Simulation summary

single Ir-for-Si substitution 5.0 Å under the mixed Ni–Si termination of NiSi(010), axes b < a < c | BEEF-vdW on rescaled rev-vdW-DF2 geometries (remark: the same calculation in rev-vdW-DF2 missed its lab check on pure metals) | substitution energy (Ir taken from solid Ir, Si returned to solid Si) 2.17 eV
Zr in place of one Ni atom in the top plane of the ferromagnetic Ni(100) surface | RPBE on rescaled rev-vdW-DF2 geometries (remark: the same calculation in rev-vdW-DF2 missed its lab check on pure metals) | substitution energy (Zr taken from solid Zr, Ni returned to ferromagnetic solid Ni) -1.65 eV | segregation energy (from the like site 5.2 Å deep, negative if this site is favored) -0.77 eV
substitutional Rh at a site 2.5 Å below the Mo(111) surface | rev-vdW-DF2 (remark: this method missed its lab check on pure metals) | substitution energy (Rh taken from solid Rh, Mo returned to solid Mo) 0.62 eV | segregation energy (from the like site 5.2 Å deep, negative if this site is favored) 0.01 eV
stepped Ru(10$\bar{1}$5) with one Ru atom at a depth of 3.9 Å replaced by Sc | RPBE on rescaled rev-vdW-DF2 geometries (remark: the same calculation in rev-vdW-DF2 missed its lab check on pure metals) | substitution energy (Sc taken from solid Sc, Ru returned to solid Ru) -0.44 eV